Computed values

Compound  System  Theory  Remark  Result
formation of PtH(CH3O)Cl2(CO)2 from PtCl2(CO)2 and CH3OH by gas-phase oxidative addition  -  ωB97X-D3(BJ)  -  entropy change of the reaction at 298 K and 1 bar -151.1 J/(mol K); zero-point energy correction to the reaction enthalpy -1.4 kJ mol⁻¹
clean Cu(111) surface  reaction [C4H10O3P]* + MoCl5 → Cl* + [C4H10O3P]MoCl4* at a full inhibitor layer of butylphosphonic acid (bound by BuPO3H2 → PC4H10O3* + ½ H2; 5.4 per nm²), less one molecule per cell,, lateral cell area: 1.48 nm²  rev-vdW-DF2//r²SCAN+rVV10  not checked against measurements; the reference layer relaxed to a lower form  reaction energy from the separated reactants to the adsorbed products 0.04 eV
amorphous Al2O3 sandwiched between Mo(110) electrodes with 6.2 additional O atoms/nm²  O atom (bonded to 2 Al at 1.75 to 1.83 Å and 1 Mo at 2.17 Å; bonded to the added Mo; 3.7 Å into the amorphous Al2O3 from the electrode's outer plane) at Mo on Al's site (1.9 Å into the amorphous Al2O3 from the electrode's outer plane) in a stack  PBEsol ΔSCF on r²SCAN geometries  atoms' shifts narrowly missed their lab check; one small model of the interface; the stack has a lower, rebuilt form; includes a wider rearrangement of the stack  O 1s chemical shift relative to the same atom in the absence of the defect -1.04 eV; O 1s ΔBE, initial-state part (with defect minus without, same atom) -0.32 eV; core-hole screening contribution to the O 1s shift with respect to the same atom in the absence of the defect -0.72 eV
bare W(110)  reaction imidazole → N2C3H3* + H* (by N-H scission), 1.13 nm² cell, gas at 10 Pa  transition-state theory on r²SCAN+rVV10  this method missed its lab check on sticking probabilities; assumes that the H is carried off; with estimated vibrations  log10(net TOF / s⁻¹) at 150 °C, without competing reactions 3.0; log10(net TOF / s⁻¹) at 250 °C, without competing reactions 4.3; log10(net TOF / s⁻¹) at 350 °C, without competing reactions 4.4; log10(net TOF / s⁻¹) at 450 °C, without competing reactions 4.4
one I atom replacing one Al atom 4.0 Å under the Al-terminated (110) face of Al3Ta  -  rev-vdW-DF2  -  height h of I above the top atoms of the bare surface -3.87 Å; Δr(I) relative to the lattice site 0.10 Å; d_min(I–Ta) 2.70 Å; d_min(I–Al) 2.94 Å; partial charge on I from Bader analysis -1.02 e; maximum displacement of the host atoms 0.13 Å
H_i close to the Si(001)–Si4O5N2 boundary  5.5 Å on the Si side of interface 1, coordinated by 2 Si at charge +1 and by 1 Si at charge -1  HSE  one site in one model; this method missed its lab check  isotropic 29Si hyperfine splitting constant of the atom bearing the most spin density, in the 0 charge state -156.3 MHz
MAX-phase CGeTi2  after r2SCAN structural relaxation  r²SCAN + Boltzmann transport with a constant mean free path  this method missed its lab check  effective carrier density derived from the magnitude of the averaged Hall coefficient at 295 K 3.58 ×10²² cm⁻³; Hall mobility at 295 K divided by the mean free path in nm 1.39 cm²/Vs
silicon (Si)  complex formed by a substitutional C impurity and a monovacancy, charge +1, spin 1/2, about C3v symmetry, nucleus: Si with 4 Si at 2.35 to 2.38 Å, 3.4 Å from the atom with the most spin, mean of 3 alike  PBEsol on HSE06 geometries  sensitive to the k-mesh  spin-up minus spin-down electron count in the atom's Voronoi cell 0.038 electrons
monoclinic zirconia  H in an interstitial position, net spin moment: 0 μB for charge +1, 1 μB for charge 0  DD-r²SCAN  one charge is never the lowest (negative U)  ε(1+/0) − Ev 5.47 eV; Ec − ε(1+/0) 0.54 eV
electron-induced dipolar dissociation of gaseous SnH2(AsH3) into H⁻ and SnH(AsH3)⁺  -  B2GP-PLYP-D3(BJ)//ωB97X-D3(BJ)  not checked against measurements  Eth (thermochemical, 0 K) 8.45 eV
gas-phase dissociative ionization e⁻ + Hthd → thd⁺ (rearranged) + H + 2 e⁻  parent molecule: 2,2,6,6-tetramethyl-3,5-heptanedione (enol), thd: the neutral radical of the 2,2,6,6-tetramethyl-3,5-heptanedionato ligand  r²SCAN-D4//ωB97X-D3(BJ)  -  Eth (thermochemical, 0 K) 10.14 eV
the aqueous cleavage of the Si-N bond of Si(NHSiH3)(OSiH3)(OH)-NHSiH3 (a cluster model of silicon oxynitride) by HF  3 further explicit waters, etchant at 1 mol/L, associative path  r²SCAN-D4/SMD//B3LYP-D4  this method missed its lab check; ωB97M-V's Si-N barriers are far below those from measured etch rates  maximum Gibbs energy rise from the reactants or any minimum to a later transition state at 25 °C 48.2 kJ mol⁻¹; log10 of the Eyring rate constant per bond (s⁻¹) at 25 °C and 1 M etchant 4.4